Computed values

* amorphous In-Ga-Zn-O (In:Ga:Zn = 3:2:1), H atom (neighbours Zn at 1.69 Å (which has 5 O), Ga at 1.77 Å (4 O); nearest O at 2.34 and 2.58 Å) at an O vacancy holding one H (charge -1; as H on metal; the missing O was bonded to 1 In, 2 Ga and 1 Zn; nearest metals Ga at 1.8 Å, In at 1.9 Å, Ga at 2.3 Å, Zn at 2.3 Å and Ga at 3.5 Å): HSE06 on r²SCAN geometries (remark: such values missed their lab check, which had only other elements; a learned potential made the glass; metals trap two of the electrons, and in HSE06 such forms are almost never as stable as charge +1) NQCC C_Q for ²H 0.068 MHz, asymmetry parameter of the nuclear quadrupole interaction 0.17
* gallium zinc oxide (amorphous, 1 Ga per 5 Zn), H atom (neighbours Zn at 1.61 Å (which has 3 O), Zn at 1.64 Å (3 O); nearest O at 2.53 and 2.78 Å) at an O vacancy holding two H (charge 0; as two H on metals; the missing O was bonded to 4 Zn; nearest metals Zn at 1.6 Å, Zn at 2.1 Å, Zn at 2.1 Å, Zn at 2.7 Å and Zn at 3.5 Å): DFT (r2SCAN) (remark: such values missed their lab check, which had only other elements; a learned potential made the glass; includes a lasting rearrangement of the glass) NQCC C_Q for ²H 0.087 MHz, asymmetry parameter of the nuclear quadrupole interaction 0.24
* amorphous In-Ga-Zn-O (In:Ga:Zn = 3:1:1), H atom (neighbours Zn at 1.62 Å (which has 3 O), In at 2.00 Å (5 O); nearest O at 2.52 and 2.53 Å) at an O vacancy with one H 3.9 Å away (charge -1; as H on metal; the missing O was bonded to 2 In and 1 Zn; the metals nearest to the vacant site are Ga at 1.1 Å, Zn at 1.8 Å, Zn at 2.0 Å, In at 3.3 Å and Zn at 3.4 Å): DFT (r2SCAN) (remark: such values missed their lab check, which had only other elements; a learned potential made the glass; it may ionize in a larger cell; metals trap two of the electrons, and in HSE06 such forms are almost never as stable as charge +1) NQCC C_Q for ²H 0.055 MHz, asymmetry parameter of the nuclear quadrupole interaction 0.40
* amorphous InGaZnO4 (cooled at 270 K/ps), H atom (neighbours Zn at 1.66 Å (which has 3 O), Zn at 1.66 Å (3 O); nearest O at 2.66 and 2.76 Å) at an O vacancy with one H 3.5 Å away (charge -1; as H on metal; the missing O was bonded to 1 In and 3 Zn; the metals nearest to the vacant site are In at 1.6 Å, In at 1.8 Å, Zn at 2.0 Å, Zn at 3.6 Å and In at 3.9 Å): LAK on r²SCAN geometries (remark: such values missed their lab check, which had only other elements; a learned potential made the glass; metals trap two of the electrons, and in HSE06 such forms are almost never as stable as charge +1; includes a lasting rearrangement of the glass) NQCC C_Q for ²H 0.067 MHz, asymmetry parameter of the nuclear quadrupole interaction 0.47